Calculated properties

## NaFeTiS4 (space group Cm, #8), at 2.5 GPa
PBEsol+DMFT results
calculated energy band gap: 0.00 eV

## MgCd2Sc6In3 (space group C2/m, #12)
HSE06 results
calculated energy band gap: 0.00 eV

## Ir2RhCo2 (space group Cmcm, #63)
optB88-vdW results
calculated energy band gap: 0.00 eV

## L12 Fe3Ga, +3% shear strain between [001] and [110]
HSE06 results
calculated energy band gap: 0.00 eV

## Ti2InC MAX phase, -2.25% uniaxial strain along [0001], other dimensions held
PBEsol results
calculated energy band gap: 0.00 eV
expt.: unstrained Ti2InC (P63/mmc): band gap = 0 eV (a metal, no gap)

## WSeCl4 (space group P-1, #2)
LDA results
calculated energy band gap: 1.31 eV

## PdPbS4 (space group C2/m, #12)
optB86b-vdW results
calculated energy band gap: 0.00 eV

## MgGa2SnN4 (space group Pmm2, #25)
HSE06 results
calculated energy band gap: 1.69 eV

## Pb3SnS4 (space group R-3m, #166), +2.4% biaxial strain in the (0001) plane
HSE06 results
calculated energy band gap: 0.32 eV

## InNbS4 (space group P2/c)
r2SCAN+D3(BJ)-ATM results
calculated energy band gap: 0.35 eV

## SrZnS2O8 (space group P-3m1)
PBEsol+D3(BJ) results
calculated energy band gap: 4.87 eV

## AlVO4 (space group F-43m, #216)
LAK results
calculated energy band gap: 3.65 eV

## SrMgTe2 (space group R-3m, #166), on the lattice of CaMgTe2
r2SCAN0 results
calculated energy band gap: 3.12 eV

## BaAuO2 (space group C2/m, #12)
B1WC results
calculated energy band gap: 2.59 eV

## K2ScSbTe2S2 (space group P2/m, #10)
HSE06 results
calculated energy band gap: 1.41 eV

## BeCd5Se2Te4 (space group P3m1, #156)
PBEsol results
calculated energy band gap: 0.25 eV

## YAg5 (space group F-43m, #216)
PBEsol+SOC results
calculated energy band gap: 0.00 eV

## MgRuGe2O6 (space group C2/m)
MVS results
calculated energy band gap: 0.00 eV

## MgTlAs (space group P4/nmm, #129)
N12-SX results
calculated energy band gap: 0.23 eV

## HfNbRuZn (space group I4/mmm, #139), +1.12% shear strain between [001] and [110]
r²SCAN results
calculated energy band gap: 0.00 eV

## BaMg2AsBi (space group P3m1)
HSE06 results
calculated energy band gap: 1.12 eV

## La3FeBi (space group R3m, #160)
HSE06 results
calculated energy band gap: 0.00 eV

## TiPt2S2Se4 (space group P3m1, #156), -1.5% biaxial strain in the (0001) plane, other dimensions held
HSE06+D3(BJ) results
calculated energy band gap: 0.00 eV

## LiGeP (space group R3m, #160)
B3PW91 results
calculated energy band gap: 1.34 eV

## Mg2HgZn3Te6 (space group P3m1), on the lattice of Cd2HgZn3Te6
HSE06 results
calculated energy band gap: 1.36 eV

## SiSn (space group Imm2), at 4 GPa
HSE06 results
calculated energy band gap: 0.44 eV

## Zr5TiO6 (space group P-6, #174)
AM05 results
calculated energy band gap: 0.00 eV

## CuFeSe2 (space group P-4m2, #115)
LDA+SOC results
remark: not the ground state
calculated energy band gap: 0.00 eV

## Cu2SnS3 (space group Cc, #9), at 6 GPa
HISS results
calculated energy band gap: 1.54 eV

## Ru5Ni (space group P4/mmm, #123), on the lattice of Fe5Ni
optB88-vdW results
calculated energy band gap: 0.00 eV

## Mg3SeO2 (space group Cmc21, #36)
HSE06 results
calculated energy band gap: 3.60 eV

## ICl (space group Cm)
MVS results
calculated energy band gap: 2.20 eV